{"formula": "N3≡Ga• dangling bond near the SiO2/Al0.25Ga0.75N polar-face interfaces", "case": "0.6 Å into the Al0.25Ga0.75N from interface 1, the metal face, (0001), of Al0.25Ga0.75N against SiO2, total charge 0, reaction: Ga• + H2O → Ga-OH + H", "xc": "DFT-r2SCAN", "remark": "one path at one site in one model; the released atom ends up bonded, not free; not checked against measurements", "energy of the initial state with respect to the neutral dangling bond plus free H2O [eV]": -2.25}